a-InGaZnO4 (cooling rate 3 K/ps), Ga atom (bonded to 5 O; 3.53 Å from the defect) at an O vacancy holding one H (charge -1; as H on metal; the missing O was bonded to 3 In; nearest metals In at 1.6 Å, In at 2.1 Å, In at 2.2 Å, Ga at 2.9 Å and Ga at 3.5 Å) / HSE06 on r2SCAN geometries (remark: such values missed their lab check; a learned potential made the glass; metals trap two of the electrons, and in HSE06 such forms are almost never as stable as charge +1) / quadrupole coupling C_Q of ⁷¹Ga: -12.2 MHz